Computed values

With HSE06 on r2SCAN geometries, we obtain for a Ga atom (bonded to 5 O; 3.51 Å from the defect) at interstitial H (charge -1; as a hydroxyl; nearest metals Ga at 2.4 Å, In at 2.5 Å, In at 2.8 Å, In at 3.2 Å and Zn at 3.3 Å) in amorphous InGaZnO4 (cooled at 3 K/ps) (remark: such values missed their lab check; a learned potential made the glass; it may ionize in a larger cell; metals trap two of the electrons, and in HSE06 such forms are almost never as stable as charge +1; includes a lasting rearrangement of the glass) a ⁷¹Ga NMR quadrupolar coupling parameter C_Q of -9.3 MHz.